Computed values

the Ba$_{2}$AuO$_{4}$ (001) surface [I4/mmm] (thickness t = 19.3 Å) was studied in r²SCAN, where its calculated band-gap energy equals 0.0 eV. Within r²SCAN, a neutral silver antisite on the potassium site in K$_{2}$AgVCl$_{6}$ [P$\bar{3}$m1] (30-atom supercell, elemental reference states) (remark: doubtful: the reference from which the result counts may be unsound) is found to have an E$_{form}$ of 3.0 eV. the ScGe (001) surface [Pnma] (thickness t = 8.1 Å) was studied in PBEsol, where its surface formation energy equals 1.8 J/m^2. Within rev-vdW-DF2, tantalum incorporated on the hafnium sublattice in Hf$_{2}$Zr$_{3}$Sb$_{3}$ [P6$_{3}$/mcm] (substituted fraction x = 1/8) is found to have a density of electronic states g(E) within roughly 0.4 eV on either side of the Fermi level of 0.831 states/eV per atom. the L12 Au$_{3}$Cu (311) surface (thickness t = 6.0 Å) was studied in WC (remark: doubtful), where its density of electronic states g(E) within roughly 0.2 eV on either side of the Fermi level equals 0.350 states/eV per atom. Within EV93, BeIn2SiN4 [I-42m] is found to have a calculated band-gap energy of 1.7 eV. Within PET-OMAD-S (machine-learned potential), a neutral gallium antisite on the copper site (site 2 of 5) in Cu$_{14}$InGa [P4/mmm] (32-atom supercell, elemental reference states) is found to have an E$_{form}$ of -0.5 eV. Cadmium incorporated on the niobium sublattice (5-fold site) in γ-Nb$_{4}$N$_{3}$ (substituted fraction x = 1/20) was studied in optB86b-vdW (remark: doubtful: it includes the strain energy of another functional's geometry), where its substitution energy equals 3.4 eV. Within HSE06, the NbAu$_{2}$ (001) surface [Cmcm] (thickness t = 7.2 Å) (remark: doubtful: it includes the strain energy of another functional's geometry) is found to have a surface formation energy of 1.2 J/m^2. Within SCAN+rVV10, a neutral chlorine interstitial in LiBaInCl$_{6}$ [P312] (27-site supercell) is found to have a total spin moment m$_{s}$ of the cell of 1 μ_B and a max. atomic spin moment m$_{s}$ of 0.475 μ_B. La$_{2}$Rh$_{2}$Bi [P4/mbm] was studied in PET-OMAD-S (machine-learned potential), where its Voigt–Reuss–Hill shear modulus equals 23.07 GPa, its Young's modulus E in the Hill approximation equals 63.53 GPa, its c$_{11}$ equals 107.8 GPa, its c$_{12}$ equals 80.19 GPa, its c$_{13}$ equals 72.44 GPa and its c$_{33}$ equals 108.8 GPa. Ba2SrAl2SnO9 [P-3m1] was studied in r²SCAN, where its cell volume per atom equals 12 Å³ per atom.